Computed values

r2SCAN meta-GGA run on silicon substituting for nickel at the Σ3 (111)[11̄0] symmetric tilt grain boundary in fluorite NiSi₂, replacing Ni at a distance of 2.1 Å from the grain-boundary plane, 0.88 nm² per antisite atom (remark: not checked against measurements) finished: solute segregation energy, referenced to a substitutional site in bulk NiSi₂ (negative values favour segregation) = -0.99 eV